Formula, Symmetry, Theory, Result
TiCr2B2, #139, r²SCAN, unscreened free-carrier plasma energy ħω_p 4.82 eV; minimum unscreened plasma energy over polarizations 4.47 eV; lowest plasmon energy 21.89 eV; percentage of solar radiation absorbed by an opaque slab 39 %; light transmittance τv of a 10 nm layer 15 %; hyperbolic bandwidth 0.00 eV
CsCdCmTe3, #63, r2SCAN+rVV10, Cs 5p orbital occupancy per atom 6.0; occupied Cs 5p band center relative to the valence band maximum -8.41 eV; Cd 4d orbital occupancy per atom 10; occupied Cd 4d band center relative to the valence band maximum -8.47 eV; number of electrons in occupied 6d states per curium atom 2.0; number of electrons in occupied 5f states per curium atom 7.2